diamond cubic silicon, Ni_i-B_Si pair, charge 0, spin 1/2, about Cs symmetry, nucleus: Ni with 1 B at 2.10 Å and 7 Si at 2.44 to 2.77 Å, part of the defect and with the most spin
functional: HSE06
remark: not checked against measurements
quadrupole coupling eQVzz/h of ⁶¹Ni: 79.1 MHz
field-gradient asymmetry η: 0.08